Simulation summary

- MnCu6Au2 intermetallic (C2/m, No. 12): r2SCAN meta-GGA magnitude of e²qQ/h at the Au site 74.4 MHz, highest-frequency Au NQR line 40.5 MHz
- CaIrAl2 intermetallic (Pnma, No. 62): r2SCAN meta-GGA magnitude of e²qQ/h at the Ir site 330 MHz, highest-frequency Ir NQR line 170 MHz
- PdAu intermetallic (C2/m, No. 12): r2SCAN meta-GGA magnitude of e²qQ/h at the Au site 12.2 MHz, highest-frequency Au NQR line 6.74 MHz
- sodium manganese osmium oxide (Na2MnOsO6) (I4/m, No. 87): r2SCAN+U magnitude of e²qQ/h at the Mn site 13.5 MHz, highest-frequency Mn NQR line 4.06 MHz, principal EFG component V_zz at the Os site -6.45 ×10²¹ V/m², asymmetry parameter η of the Os EFG tensor 0.00, magnitude of e²qQ/h at the Os site 134 MHz, highest-frequency Os NQR line 67.0 MHz
- copper gold selenide (CuAuSe3) (Pnma, No. 62): r2SCAN meta-GGA magnitude of e²qQ/h at the Au site 204 MHz, highest-frequency Au NQR line 112 MHz
- KAuI2Br2 (P21/c, No. 14): r2SCAN+rVV10 magnitude of e²qQ/h at the Au site 108 MHz, highest-frequency Au NQR line 55.2 MHz
- La3IrGa3Sn2 (P-62m): r2SCAN meta-GGA magnitude of e²qQ/h at the Ir site 41.3 MHz, highest-frequency Ir NQR line 20.7 MHz
- La2IrAu3Al4 intermetallic (P-4m2, No. 115): r2SCAN meta-GGA magnitude of e²qQ/h at the Ir site 171 MHz, highest-frequency Ir NQR line 85.7 MHz
- Ir2HfGa intermetallic (I4/mmm, No. 139): r2SCAN meta-GGA magnitude of e²qQ/h at the Hf site 507 MHz, highest-frequency Hf NQR line 109 MHz
- Hf2ZrPtAu2Al3 (Amm2, No. 38): r2SCAN meta-GGA magnitude of e²qQ/h at the Au site 214 MHz, highest-frequency Au NQR line 107 MHz
- ReIr intermetallic (P-6m2, No. 187): r2SCAN meta-GGA magnitude of e²qQ/h at the Ir site 274 MHz, highest-frequency Ir NQR line 137 MHz
- RbHgCdBr5 (C2/c): r2SCAN+rVV10 magnitude of e²qQ/h at the Hg site 83.9 MHz, highest-frequency Hg NQR line 44.1 MHz
- SrIrZn3 intermetallic (P4/nmm, No. 129): r2SCAN meta-GGA magnitude of e²qQ/h at the Ir site 226 MHz, highest-frequency Ir NQR line 113 MHz
- ScHfIrGa intermetallic (P4mm, No. 99): r2SCAN meta-GGA magnitude of e²qQ/h at the Hf site 336 MHz, highest-frequency Hf NQR line 72.0 MHz, principal EFG component V_zz at the Ir site -9.06 ×10²¹ V/m², asymmetry parameter η of the Ir EFG tensor 0.00, magnitude of e²qQ/h at the Ir site 179 MHz, highest-frequency Ir NQR line 89.3 MHz
- BaHg4 intermetallic (I4/mmm, No. 139): r2SCAN meta-GGA magnitude of e²qQ/h at the Hg site 128 MHz, highest-frequency Hg NQR line 68.0 MHz
- molybdenum iridium boride (Mo2IrB2) (P4/mbm, No. 127): r2SCAN meta-GGA magnitude of e²qQ/h at the Ir site 100 MHz, highest-frequency Ir NQR line 50.2 MHz, principal EFG component V_zz at the B site -0.18 ×10²¹ V/m²
- scandium iridium silicide (ScIr2Si2) (I4/mmm, No. 139): r2SCAN meta-GGA magnitude of e²qQ/h at the Ir site 42.2 MHz, highest-frequency Ir NQR line 21.1 MHz
- titanium iridium selenide (Ti3IrSe8) (R-3m, No. 166): r2SCAN+rVV10 magnitude of e²qQ/h at the Ir site 296 MHz, highest-frequency Ir NQR line 148 MHz
- MgCm2IrO6 (P21/c, No. 14): r2SCAN meta-GGA magnitude of e²qQ/h at the Ir site 488 MHz, highest-frequency Ir NQR line 247 MHz
- La12RuIr6 intermetallic (R-3, No. 148): r2SCAN meta-GGA magnitude of e²qQ/h at the Ir site 438 MHz, highest-frequency Ir NQR line 237 MHz
- BaIrZn2Al intermetallic (P4/mmm, No. 123): r2SCAN meta-GGA magnitude of e²qQ/h at the Ir site 108 MHz, highest-frequency Ir NQR line 53.8 MHz
- La2RuIr3 (P63/mmc): r2SCAN meta-GGA magnitude of e²qQ/h at the Ru site 52.3 MHz, highest-frequency Ru NQR line 15.7 MHz, principal EFG component V_zz at the Ir site -24.7 ×10²¹ V/m², asymmetry parameter η of the Ir EFG tensor 0.20, magnitude of e²qQ/h at the Ir site 487 MHz, highest-frequency Ir NQR line 245 MHz
- NiIrIn2 intermetallic (P4/mmm, No. 123): r2SCAN meta-GGA magnitude of e²qQ/h at the Ir site 111 MHz, highest-frequency Ir NQR line 55.4 MHz
- Ca8PdAu2 intermetallic (Cm, No. 8): r2SCAN meta-GGA magnitude of e²qQ/h at the Au site 227 MHz, highest-frequency Au NQR line 117 MHz